DFT results

Formula, Space group, Theory, Self-trapping energy E_ST for electrons [eV], Self-trapped electron level depth [eV], E_ST (electron localised on a metal or metalloid) [eV]
RbNaLiTlF6, P2_1, r2SCAN meta-GGA, 1.47, 3.24, 1.47